* Co₂AuSi₄ (R3̄m, #166), Si-site Ge (Ge(Si)) (10-fold site), 1 in 16: HSE06 ΔE_sub 0.77 eV
* Ba2Pt5Ga4 (Fmmm), Al substituting for Ga, 1 in 12: PBEsol ΔE_sub -0.28 eV
* zircon-type ZrSiO₄, Si-site Bi (Bi(Si)), 1 in 8: PBEsol ΔE_sub 9.05 eV
* HfTi₅N₄ (P1̄, #2), N-site S (S(N)) (next to 1 Hf and 5 Ti), 1 in 12: HSE06 ΔE_sub 2.47 eV
* L12 Pt3Sn (Pm-3m), Lu substituting for Sn, 1 in 8: r2SCAN ΔE_sub -2.94 eV
* Cd₃Zn₃S₂Se₄ (Pm, #6), S-site Te (Te(S)) (next to 2 Cd and 2 Zn), 1 in 4: r2SCAN ΔE_sub 1.05 eV
* Ti₈Co₂PdSb₄ (C2, #5), Ti-site Hf (Hf(Ti)), 1 in 16: r2SCAN ΔE_sub 0.09 eV
* Li₂TiTeO₆ (R3, #146), Li-site Mn (Mn(Li)) (3-fold site), 1 in 8: r²SCAN+rVV10 ΔE_sub 1.55 eV
* CoPd₃Ni₄ (C2/m, #12), Co-site Zn (Zn(Co)), 1 in 4: r²SCAN+rVV10 (remark: doubtful: it includes the strain energy of another functional's geometry) ΔE_sub -0.73 eV
* W₃MoS₆Se₂ (Imm2, #44), Se-site Cl (Cl(Se)), 1 in 4: r²SCAN+D3(BJ) ΔE_sub 0.96 eV
* In₅GaTe₄Se₂ (P3m1, #156), In-site Si (Si(In)) (site 4 of 5), 1 in 15: mBEEF (remark: doubtful: it includes the strain energy of another functional's geometry) ΔE_sub 1.44 eV
* ZrTiSe4 (P2/m), Bi substituting for Ti, 1 in 4: rVV10 ΔE_sub 2.80 eV
* CaYNi₂As₂ (P6₃/mmc, #194), Ni-site Mn (Mn(Ni)), 1 in 12: MACE-MPA-0 (machine-learned potential) ΔE_sub 1.25 eV
* YRhGa (Pnma, #62), Ga-site Zn (Zn(Ga)), 1 in 8: HSE06 ΔE_sub 0.68 eV
* chalcopyrite ZnGeAs₂, Ge-site Cr (Cr(Ge)), 1 in 8: HSE06 (remark: doubtful: it includes the strain energy of another functional's geometry) ΔE_sub 1.18 eV
* ilmenite CdSnO₃ (R3̄, #148), Cd-site Re (Re(Cd)), 1 in 8: r²SCAN+rVV10 ΔE_sub 3.66 eV